Y₃IrAl₃Sn₂ intermetallic (P-62m); r2SCAN; dNN(Ir–Al): 2.67 Å; dNN(Y–Ir): 2.87 Å; dNN(Al–Sn): 2.92 Å
FrVCl3 (P63/mmc); r2SCAN+U+rVV10; dNN(V–Cl): 2.49 Å; dNN(Fr–Cl): 3.65 Å
Rb3Mn2GeCl9 (P-3m1); r2SCAN+U+rVV10; dNN(Mn–Cl): 2.51 Å; dNN(Ge–Cl): 2.61 Å; dNN(Rb–Cl): 3.59 Å
bismuth hafnium tin oxide BiHfSnO₆ (P4₂nm); r2SCAN; dNN(Hf–O): 2.06 Å; dNN(Sn–O): 2.06 Å; dNN(Bi–O): 2.21 Å